Computed values

According to SCAN, KBiHf2O6 (Pmm2) (-3% uniaxial strain along [010]) has an energy relative to the unstrained structure of 8.804 meV per atom and a uniaxial stress σ (positive in tension) of -6.547 GPa.